{"compound": "diamond cubic Si", "space_group": "Fd-3m, No. 227", "system": "V_Si–S_Si, charge -1, spin 1/2, about Cs symmetry, nucleus: S with 3 Si at 2.31 Å, part of the defect, 3.76 Å from the atom with the most spin", "method": "r2SCAN on HSE06 geometries", "remark": "sensitive to the k-mesh; rough, as it's sensitive to the k-mesh; the isotropic part lacks core polarization", "isotropic component of the sulfur-33 hyperfine interaction [MHz]": -7.47, "uniaxial hyperfine constant (A∥ − a)/2 of sulfur-33 [MHz]": 0.33}